* KBaBi2CrTc3O12 in R3: r²SCAN density 7.42 g/cm^3, energy above the lowest-energy combination of other phases 44 meV atom⁻¹, cohesion energy 5.03 eV per atom
* tetragonal zircon BiVO4 in I41/amd: r²SCAN density 6.26 g/cm^3, energy above the lowest-energy combination of other phases -61 meV atom⁻¹, cohesion energy 5.17 eV per atom; vs expt.: density = 6.25 g/cm³ (dreyerite, X-ray)
* trigonal Sc2Sn3N4 in #164: r2SCAN+rVV10 density 5.91 g/cm^3, energy above the lowest-energy combination of other phases 330 meV atom⁻¹, cohesion energy 4.91 eV per atom
* tetragonal HgReO3 in #107: r2SCAN+rVV10 density 8.94 g/cm^3, energy above the lowest-energy combination of other phases 103 meV atom⁻¹, cohesion energy 4.78 eV per atom, N(EF) 0.28 per eV per atom